DFT results

According to HISS, Ti substituting for Sc (5-fold site) in Sc3AlO6 in C2/m (1 in 12) has a theoretical widest gap near the Fermi level of 4.384 eV, a theoretical gap between filled and empty levels of 4.384 eV, a net spin moment of the cell of 1 μB and a largest spin moment on one atom of 0.740 μB.